DFT results

HSE06 gives Al on Si's site next to F on C's site in 4H-SiC (P63mc) (4H polytype, charge +1, spin 1/2, on the hexagonal site of Si and the quasi-cubic site of C, about Cs symmetry, nucleus: Si with 4 C at 1.87 to 1.91 Å, 2.89 Å from the atom with the most spin, mean of 2 alike) (remark: this charge is never the stable one; the isotropic part lacks core polarization) a ²⁹Si Fermi contact term of -26.4 MHz and an axial component b of the ²⁹Si hyperfine tensor (A∥ = a + 2b) of -1.21 MHz.